Calculated properties

DFT (r2SCAN) predicts that interstitial F in tetragonal PbTiO3 (P4mm) (remark: the guest may have taken a host atom's site; this charge state isn't settled) has a shortest F–Ti separation, defect charge +3 of 1.92 Å.